Task: estimate the r²SCAN result for K6CdO4 in P6_3mc.
Answer: frequency of the highest phonon mode 456 cm^-1, ωLO,max at Γ 451 cm^-1, average phonon frequency 182 cm^-1, Debye temperature θD from the average phonon frequency 349 K, maximum phonon gap 12 cm^-1 and phonon zero-point energy EZP 33.8 meV atom⁻¹

Task: estimate the r²SCAN result for Sr3NF3 in Pm-3m.
Answer: frequency of the highest phonon mode 449 cm^-1, ωLO,max at Γ 448 cm^-1, average phonon frequency 195 cm^-1, Debye temperature θD from the average phonon frequency 374 K, maximum phonon gap 0 cm^-1 and phonon zero-point energy EZP 36.2 meV atom⁻¹

Q: What does r2SCAN+U give for SrFeF4 in I4/mcm?
A: The frequency of the highest phonon mode is 525 cm^-1, the ωLO,max at Γ is 524 cm^-1, the average phonon frequency is 227 cm^-1, the Debye temperature θD from the average phonon frequency is 436 K, the maximum phonon gap is 46 cm^-1 and the phonon zero-point energy EZP is 42.3 meV atom⁻¹.

Task: estimate the r²SCAN result for La2O2(SO4) in C2/c.
Answer: frequency of the highest phonon mode 1206 cm^-1, ωLO,max at Γ 1205 cm^-1, average phonon frequency 409 cm^-1, Debye temperature θD from the average phonon frequency 785 K, maximum phonon gap 332 cm^-1 and phonon zero-point energy EZP 76.1 meV atom⁻¹
Measurements on it find a Debye temperature of 360 K (powder, calorimetric, common value for Y, La and Eu compounds, +/-50 K, heat-pulse calorimetry).

Q: What does r2SCAN+U give for MnZr4(PO4)6 in R-3?
A: The frequency of the highest phonon mode is 1274 cm^-1, the ωLO,max at Γ is 1270 cm^-1, the average phonon frequency is 487 cm^-1, the Debye temperature θD from the average phonon frequency is 934 K, the maximum phonon gap is 278 cm^-1 and the phonon zero-point energy EZP is 90.6 meV atom⁻¹.

Q: What does r²SCAN give for Al3O3N in R-3m?
A: The frequency of the highest phonon mode is 999 cm^-1, the ωLO,max at Γ is 999 cm^-1, the average phonon frequency is 500 cm^-1, the Debye temperature θD from the average phonon frequency is 960 K, the maximum phonon gap is 0 cm^-1 and the phonon zero-point energy EZP is 93.0 meV atom⁻¹.

Task: estimate the r2SCAN+rVV10 result for V2MoSe4S2 in P3m1 (remark: has imaginary modes; may be too low, without LO-TO splitting).
Answer: frequency of the highest phonon mode 455 cm^-1

Q: What does r²SCAN give for MgGaF5 in C2221?
A: The frequency of the highest phonon mode is 664 cm^-1, the ωLO,max at Γ is 664 cm^-1, the average phonon frequency is 319 cm^-1, the Debye temperature θD from the average phonon frequency is 613 K, the maximum phonon gap is 0 cm^-1 and the phonon zero-point energy EZP is 59.4 meV atom⁻¹.

Q: What does r²SCAN give for Rb2PaF7 in C2/c?
A: The frequency of the highest phonon mode is 543 cm^-1, the average phonon frequency is 216 cm^-1, the Debye temperature θD from the average phonon frequency is 414 K, the maximum phonon gap is 19 cm^-1, the phonon zero-point energy EZP is 40.1 meV atom⁻¹ and the specific heat cv at 298 K is 0.416 J g⁻¹ K⁻¹.

Q: What does r2SCAN+U give for Cs3NiF7 in P4/mbm?
A: The frequency of the highest phonon mode is 665 cm^-1, the ωLO,max at Γ is 662 cm^-1, the average phonon frequency is 234 cm^-1, the Debye temperature θD from the average phonon frequency is 448 K, the maximum phonon gap is 164 cm^-1 and the phonon zero-point energy EZP is 43.5 meV atom⁻¹.

Q: What does r2SCAN+rVV10 give for HfP2Se6 in R3?
A: The frequency of the highest phonon mode is 504 cm^-1, the average phonon frequency is 191 cm^-1, the Debye temperature θD from the average phonon frequency is 366 K, the maximum phonon gap is 122 cm^-1, the phonon zero-point energy EZP is 35.4 meV atom⁻¹ and the specific heat cv at 298 K is 0.285 J g⁻¹ K⁻¹.

Q: What does r²SCAN give for Ca2Si in Fm-3m?
A: The frequency of the highest phonon mode is 292 cm^-1, the ωLO,max at Γ is 292 cm^-1, the average phonon frequency is 176 cm^-1, the Debye temperature θD from the average phonon frequency is 337 K, the maximum phonon gap is 0 cm^-1 and the phonon zero-point energy EZP is 32.7 meV atom⁻¹.